At the HSE level, As3 Be2 Ge1 P1 Sn1 (P1, #1) shows a V/N of 20.2 Å³/atom.

At the DFT-LDA level, BiVSe4 (C2/m) (on the lattice of BiTaSe4) shows an electronic DOS in a window of about ±0.2 eV centered on the Fermi energy of 0.691 states/eV per atom, a spin polarization P close to the Fermi level of 51.09 % and a highest spin moment of any atom of 0.589 μB.

At the GLLB-SC level, Mg4Hg4S7Se (P3m1) shows a directionally averaged hole effective mass (harmonic mean) of 0.457 m0.

At the DFT-LDA level, Au1 Cl4 Na1 (C2/c, #15) shows a calculated E_gap of 1.40 eV.